DFT results

| formula | case | method | remark | decadic logarithm of the uptake rate ratio r(Ru(0001))/r(SiOCH) at 150 °C |
|---|---|---|---|---|
| bare Ru(0001) against SiOCH (modelled by methylated amorphous SiO2 with 2.8 Si-CH3 and 1.4 OH per nm²) | initial uptake of tricarbonyl(trimethylenemethane)ruthenium after the inhibitor 1,2,4-triazole (100 Pa; a full layer wherever it stays), gas-phase precursor at a pressure of 10 Pa | transition-state theory on optB88-vdW//r²SCAN+rVV10 (no better than guessing on published processes) | r2SCAN+rVV10 missed its lab check on sticking probabilities; first steps on ideal surfaces, not a film's selectivity; one patch of a glass that a learned potential made; the slab may have a lower form; this approach missed its lab check on selectivity; uptake on Ru(0001) may be too high; uptake on SiOCH may be too low | 0.0 |